DFT results

## wurtzite aluminum nitride (No. 186), complex formed by interstitial H and a N self-interstitial, charge -1, spin 1/2, about Cs symmetry, nucleus: Al with 4 N at 1.78 to 1.89 Å, 3.33 Å from the atom with the most spin
HSE06 hybrid DFT results
remark: this charge is never the stable one; the isotropic part lacks core polarization
²⁷Al principal hyperfine constant A<sub>ii</sub> (smallest in magnitude): -0.40 MHz
aluminum-27 A-tensor principal value ranked second by magnitude: -6.06 MHz
largest-magnitude principal value of the ²⁷Al hyperfine tensor: -6.39 MHz

## corundum (alumina), Mg-for-Al substitution, charge +1, spin 1, about C1 symmetry, nucleus: Al with 6 O at 1.82 to 1.98 Å, 1.87 Å from the atom with the most spin
HSE06 hybrid DFT results
remark: the isotropic part lacks core polarization
²⁷Al principal hyperfine constant A<sub>ii</sub> (smallest in magnitude): -10.6 MHz
aluminum-27 A-tensor principal value ranked second by magnitude: -12.0 MHz
largest-magnitude principal value of the ²⁷Al hyperfine tensor: -12.2 MHz